Simulation summary

With r²SCAN+U, we obtain for monoclinic Ag3NiBr2F6 in C2/m a ΔEf of -1.22 eV per atom.